Computed values

[r2SCAN] Sc8C3O3N (R-3m, #166) (remark: metallic, and in good metals electrons carry most of the heat): ratio of bulk to shear moduli (K/G) = 1.36, speed of sound (longitudinal) = 8.92 km s⁻¹, shear sound velocity = 5.43 km s⁻¹, Debye-averaged speed of sound = 6.00 km s⁻¹, θD = 766 K, minimum lattice thermal conductivity = 2.0 W m-1 K-1
[r²SCAN+rVV10] LuOCl (R-3m, #166): electron density-of-states effective mass = 4.2 m_0, effective conduction band density of states (300 K) = 2.1e+20 cm^-3, energy difference between the first and second conduction bands = 1.58 eV, valence-band hole effective mass = 2.4 m_0, valence band DOS mass = 3.3 m_0, effective DOS Nv (T = 300 K) = 1.5e+20 cm^-3